Computed values

formula  space group  system  functional  result
Pb<sub>3</sub>SnSTe<sub>3</sub>  R3m  +2% uniaxial strain along [0001]  LDA  ΔE vs. the undeformed cell 1.132 meV per atom; uniaxial stress (+ tensile, − compressive) 0.664 GPa
BaSr<sub>2</sub>Tl<sub>3</sub>S<sub>3</sub>Cl<sub>3</sub>  Cm  +1% biaxial strain in the (001) plane  r²SCAN  ΔE vs. the undeformed cell 0.969 meV per atom; avg. in-plane stress (+ = tension) 0.478 GPa
ordered Ge<sub>0.5</sub>Si<sub>0.5</sub>O<sub>2</sub>  Cmmm  +2% biaxial strain in the (001) plane, other dimensions held  rigid-ion Morse (force field)  ΔE vs. the undeformed cell 12.64 meV per atom; avg. in-plane stress (+ = tension) 10.64 GPa
MgHg5Se4Te2  P3m1  -1% biaxial strain in the (0001) plane  LDA  ΔE vs. the undeformed cell 1.623 meV per atom; avg. in-plane stress (+ = tension) -0.843 GPa
alpha-PbO2-type germania  -  +1.5% biaxial strain in the (001) plane  LAK  ΔE vs. the undeformed cell 5.196 meV per atom; avg. in-plane stress (+ = tension) 7.038 GPa
B<sub>2</sub>NP  Pmc2<sub>1</sub>  -1.2% biaxial strain in the (100) plane  PET-OMAD-S (machine-learned potential)  ΔE vs. the undeformed cell 4.918 meV per atom; avg. in-plane stress (+ = tension) -8.002 GPa
β-PbO2  P42/mnm  +1.2% biaxial strain in the (100) plane  PBEsol  ΔE vs. the undeformed cell 1.664 meV per atom; avg. in-plane stress (+ = tension) 1.644 GPa
rocksalt indium(III) nitride  -  -1.5% uniaxial strain along [110]  SevenNet-l3i5 (machine-learned potential)  ΔE vs. the undeformed cell 2.083 meV per atom; uniaxial stress (+ tensile, − compressive) -3.441 GPa
zinc-blende SiGe  F-43m  +2.25% uniaxial strain along [110]  PBEsol  ΔE vs. the undeformed cell 4.583 meV per atom; uniaxial stress (+ tensile, − compressive) 3.098 GPa
cubic BAs  F-43m  +1% uniaxial strain along [001]  PBEsol  ΔE vs. the undeformed cell 1.022 meV per atom; uniaxial stress (+ tensile, − compressive) 2.475 GPa
Ta4Mo  R-3m  +0.75% uniaxial strain along [11-20]  SevenNet-l3i5 (machine-learned potential)  ΔE vs. the undeformed cell 0.239 meV per atom; uniaxial stress (+ tensile, − compressive) 0.569 GPa
Hf<sub>2</sub>AlSi<sub>2</sub>  Immm  -0.8% biaxial strain in the (010) plane  PET-MAD-S 1.6 (machine-learned potential)  ΔE vs. the undeformed cell 1.711 meV per atom; avg. in-plane stress (+ = tension) -2.105 GPa
TaNbCuAl<sub>3</sub>  R3m  +2% uniaxial strain along [1-100], other dimensions held  r²SCAN  ΔE vs. the undeformed cell 6.004 meV per atom; uniaxial stress (+ tensile, − compressive) 6.251 GPa
Mg<sub>6</sub>TiO<sub>8</sub>  Fm-3m  +1.5% uniaxial strain along [001]  PBEsol  ΔE vs. the undeformed cell 1.285 meV per atom; uniaxial stress (+ tensile, − compressive) 2.889 GPa
LiCu<sub>3</sub>  Pm-3m  +3.6% shear strain between [110] and [001]  r²SCAN  ΔE vs. the undeformed cell 2.914 meV per atom; shear stress σ<sub>s</sub> 2.398 GPa
ordered PbS<sub>0.25</sub>Se<sub>0.5</sub>Te<sub>0.25</sub>  P2/m  +0.8% biaxial strain in the (001) plane  PET-OMat-S (machine-learned potential)  ΔE vs. the undeformed cell 0.670 meV per atom; avg. in-plane stress (+ = tension) 0.434 GPa
ordered YSc<sub>0.5</sub>In<sub>0.5</sub>N<sub>2</sub>  P4/mmm  +3% biaxial strain in the (001) plane, other dimensions held  MACE-MPA-0 (machine-learned potential)  ΔE vs. the undeformed cell 25.84 meV per atom; avg. in-plane stress (+ = tension) 9.288 GPa
Cu<sub>4</sub>ZrS<sub>4</sub>  I-42m  +1.6% biaxial strain in the (110) plane  r2SCAN+D3(BJ)  ΔE vs. the undeformed cell 4.227 meV per atom; avg. in-plane stress (+ = tension) 2.294 GPa
SnGeBi2Te5  R3m  +0.8% uniaxial strain along [1-100]  r2SCAN+rVV10  ΔE vs. the undeformed cell 0.336 meV per atom; uniaxial stress (+ tensile, − compressive) 0.410 GPa
TeSe<sub>3</sub>O<sub>12</sub>  P2  +1.5% shear strain between [001] and [010]  r²SCAN  ΔE vs. the undeformed cell 0.625 meV per atom; shear stress σ<sub>s</sub> 1.210 GPa
LaIrH6  R-3m  +2.4% biaxial strain in the (11-20) plane  PBEsol  ΔE vs. the undeformed cell 4.838 meV per atom; avg. in-plane stress (+ = tension) 3.478 GPa
LiZrPtGa  F-43m  +4.5% biaxial strain in the (001) plane, other dimensions held  PBEsol  ΔE vs. the undeformed cell 53.16 meV per atom; avg. in-plane stress (+ = tension) 11.16 GPa
Al<sub>2</sub>CS  P-4m2  +2.25% shear strain between [001] and [110]  PET-OMat-S (machine-learned potential)  ΔE vs. the undeformed cell 1.935 meV per atom; shear stress σ<sub>s</sub> 1.745 GPa
powellite (calcium molybdate)  -  -2% biaxial strain in the (001) plane  LDA  ΔE vs. the undeformed cell 6.638 meV per atom; avg. in-plane stress (+ = tension) -4.503 GPa
L12 NbIr<sub>3</sub>  -  +2.25% biaxial strain in the (001) plane  SevenNet-l3i5 (machine-learned potential)  ΔE vs. the undeformed cell 15.95 meV per atom; avg. in-plane stress (+ = tension) 7.066 GPa
antimonselite (antimony triselenide)  -  -3% biaxial strain in the (100) plane  PET-OMat-S+D3(BJ) (machine-learned potential)  ΔE vs. the undeformed cell 11.85 meV per atom; avg. in-plane stress (+ = tension) -2.457 GPa
Sb<sub>2</sub>S<sub>2</sub>Te  R-3m  -0.75% biaxial strain in the (0001) plane  PBEsol+D3  ΔE vs. the undeformed cell 0.838 meV per atom; avg. in-plane stress (+ = tension) -0.732 GPa
BeZnS<sub>2</sub>  P-4m2  +3% uniaxial strain along [001]  PET-OMat-S (machine-learned potential)  ΔE vs. the undeformed cell 4.074 meV per atom; uniaxial stress (+ tensile, − compressive) 2.619 GPa
Mg2Cu3S4Te  R3m  -1.5% uniaxial strain along [0001]  PET-OMat-S (machine-learned potential)  ΔE vs. the undeformed cell 1.135 meV per atom; uniaxial stress (+ tensile, − compressive) -1.155 GPa
BeZnTe<sub>2</sub>  R3m  -1.2% biaxial strain in the (0001) plane  r²SCAN  ΔE vs. the undeformed cell 2.814 meV per atom; avg. in-plane stress (+ = tension) -1.493 GPa
Mg2Si  Fm-3m  +2% biaxial strain in the (111) plane, other dimensions held  SevenNet-0 (machine-learned potential)  ΔE vs. the undeformed cell 6.087 meV per atom; avg. in-plane stress (+ = tension) 2.218 GPa
beta-TaNO  P2<sub>1</sub>/c  -0.8% biaxial strain in the (010) plane  r2SCAN+D3(BJ)-ATM+SOC  ΔE vs. the undeformed cell 2.206 meV per atom; avg. in-plane stress (+ = tension) -4.184 GPa